Within HSEsol+SOC, Al3AgIn4 in P4/mmm, No. 123 is found to have a near-Fermi-level density of states (DOS, window half-width ≈ 0.2 eV) of 0.356 states/eV per atom. In5Ga3N8 in C2/m was studied in LDA (remark: doubtful: it includes the strain energy of another functional's geometry), where its heat of formation equals -0.1 eV atom⁻¹.